DFT results

Compound & Space group & Case & Theory & Remark & Result \\
\hline
bilayer of MoSSe (S-Mo-Se from the bottom) with its upper layer shifted 1/6 of the cell's long diagonal from AbA AbA stacking & - & sites lettered from the bottom, anions in capitals, AbA BcB is at 1/3 & r²SCAN+rVV10 & not checked against measurements & energy relative to AbA BcB stacking 46.58 meV per unit cell; interlayer spacing d (between the facing atomic planes) 3.527 Å; potential step (top vacuum minus bottom vacuum) 1400.5 mV \\
reduced-density amorphous InGaZnO$_4$ (ρ = 5.24 g cm⁻³) & - & Zn atom (bonded to 4 O; 3.74 Å from the defect) at an O vacancy (charge 0; the missing O was bonded to 1 In, 2 Ga and 1 Zn; nearest metals Zn at 1.7 Å, Ga at 1.8 Å, Ga at 1.9 Å, In at 2.5 Å and Zn at 3.7 Å) & LAK on r²SCAN geometries & such values missed their lab check; a learned potential made the glass & C_Q (e²qQ/h) of ⁶⁷Zn 23.2 MHz \\
near-interface Si dangling bond with three C neighbours in SiO$_2$ on the polar 4H-SiC surfaces & - & 0.8 Å into the 4H-SiC from interface 1, the Si face, (0001), of 4H-SiC against SiO2, total charge 0, reaction: Si-H → bare Si + H in a nearby bond & RPBE & one path at one site in one model; the bonds that change differ from those named; the reactants have a lower arrangement; a lower spin state wasn't relaxed; the same calculation in HSE06 missed its lab check & E$_a$,fwd 3.88 eV \\
4H-carborundum & - & interstitial tungsten atom, M$_{tot}$ = 0 μ_B at q = +2, M$_{tot}$ = 1 μ_B at q = +1 & DFT-r2SCAN & such values missed their lab check & relaxation energy in charge state +2, from the equilibrium geometry of charge state +1 0.44 eV; Huang–Rhys S of the final charge state +2 after a vertical transition at the geometry of charge state +1 16; effective phonon frequency ħΩ for charge state +2 in the +2/+1 configuration coordinate diagram 23 meV; relaxation energy in charge state +1, from the equilibrium geometry of charge state +2 0.41 eV; Huang–Rhys S of the final charge state +1 after a vertical transition at the geometry of charge state +2 12; effective phonon frequency ħΩ for charge state +1 in the +2/+1 configuration coordinate diagram 28 meV \\
amorphous indium gallium oxide with an atomic In:Ga ratio of 3:1 & - & Ga atom (bonded to 4 O; 3.03 Å from the defect) at an O vacancy (charge +2; the missing O was bonded to 3 In and 1 Ga; nearest metals In at 2.4 Å, In at 2.4 Å, In at 2.7 Å, Ga at 3.0 Å and Ga at 3.5 Å) & DFT-r2SCAN & not checked against measurements; a learned potential made the glass; includes a lasting rearrangement of the glass; without the cell's charged background, about 0.2 eV higher per unit of positive charge; with the core hole its sign may differ & ΔE$_B$(Ga 1s, initial state) with respect to the pristine-film Ga average 0.12 eV; ΔE$_B$(Ga 1s, initial state) with respect to the same site in the defect-free cell 0.07 eV \\
gas-phase reaction BMe2(OMe) → BMe(OMe) + Me & - & - & a collision-limit estimate on ωB97M(2)//PBE0-D3(BJ) & not checked against measurements & maximum possible log10 k∞ at 200 °C, k∞ in s⁻¹ -29.2; maximum possible log10 k∞ at 300 °C, k∞ in s⁻¹ -20.9; maximum possible log10 k∞ at 400 °C, k∞ in s⁻¹ -15.0 \\
gas-phase dissociative electron attachment e⁻ + nPrSH → CH2CH2SH⁻ (as loosely held pieces) + CH3 & - & parent molecule: 1-propanethiol & CCSD(T)//ωB97X-D3(BJ) & not checked against measurements & thermochemical reaction threshold ΔE(0 K) 1.63 eV \\
gas-phase reaction Ti(N(CH3)2)2Cl2 → Ti(CH3NCH2)Cl2 + HN(CH3)2 & - & - & ωB97M-V//PBE0-D3(BJ) & this method missed its lab check on main-group barriers; the saddle lies below the separated products & ΔH‡ at 298 K for one step 161.3 kJ/mol \\
amorphous In-Ga oxide (In:Ga = 1:2) & - & O atom (neighbours Ga at 2.02 Å (which has 5 O), In at 2.07 Å (5 O), In at 2.11 Å (5 O), Ga at 2.20 Å (5 O); 2.73 Å from the defect) at an O vacancy (charge 0; the missing O was bonded to 2 In and 2 Ga; nearest metals Ga at 1.5 Å, In at 1.9 Å, In at 2.3 Å, Ga at 2.5 Å and Ga at 3.4 Å) & HSE06 ΔSCF on r²SCAN geometries & not checked against measurements; a learned potential made the glass & O 1s BE shift vs. mean O BE of the defect-free film -0.45 eV \\
(110) MgF$_2$ & - & reaction Mg* + 2 F* + 2 CO(g) → Mg vacancy + MgF2(CO)2(g) at a top Mg atom (originally bonded to 5 F), periodic surface cell, 1.58 nm² in area & HSE06-D3(BJ)//r²SCAN+rVV10 & not checked against measurements & energy change of the overall reaction per etched atom 5.10 eV \\
reaction Ru(chd)* → Ru(cyclo[CH2CHCHCHCHCH])* + H* on Ru(10-11) & - & chd: 1,3-cyclohexadiene & harmonic transition-state theory on optB88-vdW//rev-vdW-DF2 & the same calculation in rev-vdW-DF2 missed its lab check on barriers; the barrier may be too low, as DFT didn't follow the whole path & lg(k$_{fwd}$/s⁻¹) at 200 °C 7.7; lg(k$_{fwd}$/s⁻¹) at 300 °C 8.8; lg(k$_{fwd}$/s⁻¹) at 400 °C 9.5; log₁₀(k_−1/s⁻¹), reverse step, per site with θ = 1 for each reacting adsorbate, T = 300 °C 3.4 \\
1.56 at.% Tl-substituted Si (Fd-3m, impurity density 7.7×10²⁰ cm⁻³) & - & neutral dopants on a regular lattice, r2SCAN cell of the dopant-free crystal, SOC off & TASK on r²SCAN geometries & the same calculation in HSE06 missed its lab check & calculated shift in bandgap energy from the undoped to the doped crystal (host-like band edges) -0.200 eV \\
SiO$_2$ (silicon(IV) oxide) & - & oxygen recoil atom, α-quartz structure, PKA coordinated by 2 Si, 180-atom supercell, T = 0 K, recoil direction ~3° from [0001] and 68° from the direction to a bonded neighbor, impact parameter 1.2 Å to the O atom 3.0 Å ahead, single trajectory at a PKA energy of 14.3 eV & PBEsol on r²SCAN geometries & not checked against measurements & max. PE over trajectory frames (perfect lattice taken as zero) 10.89 eV \\
intermediate 1 in the scission of the Si-N bond of SiCN (cluster model Si(NH$_2$)$_3$-NHSi(CH$_3$)$_3$) by the OH⁻ anion in an aqueous medium & - & 3 further explicit waters, etchant at 1 mol/L, associative path; at this point: adduct & B3LYP-D4/C-PCM & - & internuclear distance of the scissile Si–N bond to the leaving group 1.776 Å; Si-O bond length (entering group) 1.807 Å; angle between the newly formed bond and the leaving-group bond 92 ° \\
initially clean wurtzite ZnO(10$\bar{1}$0) surface after adsorption of 3.0 HBr molecules per nm² & - & reaction HBr(g) → HBr(surface, split or whole), periodic surface cell, 1.34 nm² in area & r²SCAN+rVV10 & not checked against measurements & mean energy change of the reaction on going from zero to this coverage -2.55 eV; ΔE$_r$ averaged over the coverage interval starting at 1.5 nm⁻² and ending at this coverage -2.54 eV \\
a Ga dangling bond (backed by three N) near the interface of SiO2 on the polar faces of GaN & - & 0.7 Å into the GaN from interface 1, the Ga face, (0001), of GaN against SiO2 & TASK & one site in one model; shallow levels aren't counted & stable charge state at the VBM of GaN 1 e; lowest-energy charge state with the Fermi level at the GaN CBM 0.00 e \\
diamond cubic elemental silicon & Fd$\bar{3}$m & defect pair of an interstitial oxygen atom and an interstitial hydrogen atom, lowest-energy configuration for each charge state & DFT-HSE06 & - & ΔE^f (q = +1, E$_F$ = E$_v$, hydrostatic, ΔV/V$_0$ = -1.5%) 156 meV; ΔE^f (q = +1, E$_F$ = E$_v$, hydrostatic, ΔV/V$_0$ = +1.5%) -155 meV; formation energy shift for q = +1 at E$_F$ = E$_V$ under -2% in-plane biaxial strain on (001), energetically preferred orientation 339 meV; formation energy shift for q = +1 at E$_F$ = E$_V$ under +2% in-plane biaxial strain on (001), energetically preferred orientation -107 meV; formation energy at -1% strain under [110] uniaxial stress relative to the unstrained crystal, charge state +1, energetically most favourable orientation, Fermi level at the valence band maximum 87 meV; formation energy at +1% strain under [110] uniaxial stress relative to the unstrained crystal, charge state +1, energetically most favourable orientation, Fermi level at the valence band maximum -65 meV \\
bare Mo(110) surface & - & C atom (in C10H24MoN3; bonded to N and 3 C; one of 2 alike) of reacted Mo(NtBu)2(NMe2)2 (split into C10H24MoN3 (on Mo) and C2H6N (on Mo)), surface concentration Γ = 0.65 nm⁻² & PBEsol ΔSCF on r²SCAN+rVV10 geometries & its lab check passed, but had no case like this; other products may be lower & C 1s core-electron binding energy (CEBE) from E$_F$ on a scale anchored to one measured line 286.22 eV \\
hafnon (hafnium(IV) silicate) & - & defect pair of an interstitial hydrogen atom and silicon-site phosphorus, lowest-energy configuration for each charge state & DFT-r2SCAN & not checked against measurements & (0/2-) charge transition level above the VBM 5.14 eV; pressure coefficient of the (0/-2) transition level relative to the valence band maximum 22 meV/GPa; pressure coefficient of E$_C$ − ε(0/-2) 2 meV/GPa \\
wurtzite gallium mononitride & P6$_3$mc & nitrogen vacancy, M$_{tot}$ = 1 μ_B at q = +2, M$_{tot}$ = 0 μ_B at q = +1 & HISS & one charge is never the lowest (negative U); this method missed its lab check & (2+/+) charge transition level above the VBM 0.87 eV; (2+/+) charge transition level below the CBM 3.19 eV \\
isolated ZrO$_2$(111) slab of 5 cation planes built from the cubic P$\bar{4}$3m phase & - & at -6% biaxial strain, bare, held to its symmetry & one-shot HSE06 on r²SCAN+rVV10 orbitals and geometries & not checked against measurements; keeps its phase only while its symmetry is held; the k-mesh can miss a band edge & ionisation potential at the positive polar surface 8.06 eV; IP on the negative side of the polarization 8.24 eV; electron affinity E$_{vac}$ − E$_C$ on the side with positive bound polarization charge 2.63 eV; depth of the conduction band minimum below the vacuum level of the negative polar face 2.81 eV; calculated band gap (counting any surface states) 5.43 eV \\
aqueous conversion of [Hf(CO3)(OH)2(H2O)3] (pentagonal bipyramidal, singlet, ligand bound by 2 O) to [Hf(HCO3)(OH)3(H2O)2] (octahedral, singlet, ligand bound by 1 O, protonated at O) & - & balanced by liquid water; ligand, in any protonation state: carbonate & r²SCAN-D4/SMD//B3LYP-D4 with no outer waters & not checked against measurements & standard ΔG at 25 °C -2.1 kJ/mol \\
NH$_2$ adsorbed on the N-precovered (9.7 nm⁻²), Si-terminated (112) surface of tetragonal MoSi$_2$ & - & slab area 1.24 × 10⁻¹⁴ cm² per cell & optB88-vdW//rev-vdW-DF2 & the same calculation in rev-vdW-DF2 missed its lab check on clean surfaces; the surface itself rearranges; the layer has a lower arrangement that the search missed; may include a further rebuilding of the surface & formation energy relative to NH$_3$(g) and H$_2$(g) -1.62 eV; adsorption energy penalty vs. the clean surface (positive = weaker binding) -0.57 eV \\
single Ni atom on freestanding monolayer 1H-MoSe$_2$ with one Mo and its six coordinating Se atoms removed & - & - & HSE06+rVV10 on r²SCAN+rVV10 geometries & the same calculation in r2SCAN+rVV10 missed its lab check; includes a lasting relaxation of the sheet; the empty opening is metastable & depth of the deepest binding site below the free-atom energy (positive if bound) 4.57 eV; energy at the global minimum site vs. adatom on the pristine sheet -2.59 eV \\